Calculated properties

BaAu10Al2 (space group #69) / r2SCAN / interband ε2 (0.5 eV): 92 / interband ε2 (0.75 eV): 66 / interband ε2 (1 eV): 51 / interband ε2 (1.25 eV): 46 / interband ε2 (1.5 eV): 31 / interband ε2 (2 eV): 20
C10H12N2O3 (space group #4) / r²SCAN+rVV10 / nearest neighbours (H–O): 0.97 Å / nearest neighbours (H–N): 1.02 Å / nearest neighbours (C–H): 1.08 Å / nearest neighbours (C–O): 1.23 Å / nearest neighbours (C–C): 1.39 Å
La3Pt2Zn2Si4 (space group Immm) / r2SCAN / mean Bader charge (La): 1.61 e / mean Bader charge (Pt): -1.71 e / mean Bader charge (Zn): -0.02 e / mean Bader charge (Si): -0.34 e
IrPtSb4 (space group #14) / r2SCAN / electrons per atom (filled shells, Sb 5p): 3.2 / band centre from the Fermi level (filled shells, Sb 5p): -3.07 eV
In2UBr4F2 (space group #12) / r²SCAN+rVV10 / field gradient Vzz (In): 1.73 ×10²¹ V/m² / field gradient's asymmetry (In): 0.88 / quadrupole coupling size (In): 32.3 MHz / highest NQR line (In): 5.03 MHz / field gradient Vzz (Br): -10.5 ×10²¹ V/m² / field gradient's asymmetry (Br): 0.39
C6H11NO4 (space group C2) / r²SCAN+rVV10 / nearest neighbours (H–N): 1.03 Å / nearest neighbours (C–H): 1.08 Å / nearest neighbours (C–O): 1.21 Å
C18H20MnN4O8 (space group #2) / r²SCAN+rVV10 / field gradient Vzz (Mn): 1.20 ×10²¹ V/m² / field gradient's asymmetry (Mn): 0.69 / quadrupole coupling size (Mn): 9.61 MHz / highest NQR line (Mn): 2.68 MHz
Pd4AgP (space group #15) / r2SCAN / energy of formation: -0.29 eV/atom
CoAu2Sn6 (space group #14) / r2SCAN / sizes of spin moments (with spin-orbit coupling, Co): 0.96 μB
BaZnTi2O6 (space group #15) / r2SCAN / volume: 15.4 Å³/atom
BaSr2RuO6 (space group #14) / r2SCAN / quadrupole coupling size (Sr): 44.2 MHz / highest NQR line (Sr): 6.87 MHz / field gradient Vzz (Ru): -11.7 ×10²¹ V/m² / field gradient's asymmetry (Ru): 0.16 / quadrupole coupling size (Ru): 130 MHz / highest NQR line (Ru): 38.7 MHz
Na2BiPuO6 (space group #146) / r²SCAN+U / mean Bader charge (Na): 0.89 e / mean Bader charge (Bi): 2.08 e / mean Bader charge (Pu): 2.74 e / mean Bader charge (O): -1.10 e
Ca2Pd3AuIn2 (space group #156) / r2SCAN / electrons per atom (filled shells, Pd 4d): 9.5 / band centre from the Fermi level (filled shells, Pd 4d): -2.85 eV / electrons per atom (filled shells, Au 5d): 9.7 / band centre from the Fermi level (filled shells, Au 5d): -4.83 eV / electrons per atom (filled shells, In 5s): 1.4 / band centre from the Fermi level (filled shells, In 5s): -5.67 eV
TiTa2Ge6 (space group #21) / r2SCAN / theoretical band gap: 0.00 eV
Ti6Pd5Sn (space group Cmmm) / r2SCAN / states at the Fermi level per eV per atom of its element (Ti 3d): 1.19 / states at the Fermi level per eV per atom of its element (Pd 4d): 0.26 / states at the Fermi level per eV per atom of its element (Sn 5s): 0.048 / states at the Fermi level per eV per atom of its element (Sn 5p): 0.28
ScTi2Co2 (space group #127) / r2SCAN / volume: 15.1 Å³/atom
Cs2AgCeCl6 (space group #225) / r²SCAN+U / mean Bader basin volume (Cs): 40.9 Å³ / mean Bader basin volume (Ag): 19.0 Å³ / mean Bader basin volume (Ce): 19.6 Å³ / mean Bader basin volume (Cl): 34.1 Å³
LaInSe2 (space group #38) / r²SCAN+rVV10 shifted to the HSE06 gap / refractive index at 589 nm (along a): 3.77 / refractive index at 589 nm (along b): 4.42 / refractive index at 589 nm (along c): 4.42
Ca3Pd2Au4 (space group C2/m) / r2SCAN / electrons per atom (filled shells, Pd 4d): 9.6 / band centre from the Fermi level (filled shells, Pd 4d): -2.38 eV / electrons per atom (filled shells, Au 5d): 9.8 / band centre from the Fermi level (filled shells, Au 5d): -4.64 eV
La(SeO4)Cl (space group #12) / r²SCAN shifted to the HSE06 gap / refractive index at 589 nm (along b): 1.73 / refractive index at 589 nm (at 3° from c): 1.81 / refractive index at 589 nm (nearly perpendicular to the bc plane): 1.84
AgCuCrF6 (space group C2/c) / r²SCAN+U / volume: 13.6 Å³/atom
YOF (space group #70) / r2SCAN / hole mass (along a): 1.5 m_e / hole mass (along c): 1.9 m_e / hole mass (along b): 5.7 m_e
Cs3SrCa2F9 (space group #164) / HSE06 / theoretical band gap: 8.94 eV
Ti2AgZn3 (space group #123) / r2SCAN / interband ε2 (3 eV): 13 / interband ε2 (5 eV): 9.6